compound; space group; functional; remark; maximum zone-center phonon frequency (no LO-TO splitting) [1/cm]
orthorhombic Co1 Hf1 P1; #62; r2SCAN; without LO-TO splitting; 403
tetragonal Hg1 Li1 O4 P1; #113; r2SCAN; without LO-TO splitting; 1065
monoclinic As1 La1 O3; #11; r2SCAN; without LO-TO splitting; 741
trigonal Hg1 P1 Sb1; #156; r2SCAN+rVV10; without LO-TO splitting; 268
monoclinic H6 O6 Sr2 Zn1; #14; r2SCAN; without LO-TO splitting; 3670
monoclinic Ag1 O8 S2 Sc1; #12; r2SCAN; without LO-TO splitting; 1265
beta-CsBiS2; P21/c; r2SCAN+rVV10; without LO-TO splitting; 321
LaSiBO₅ stillwellite; #144; r2SCAN; without LO-TO splitting; 1142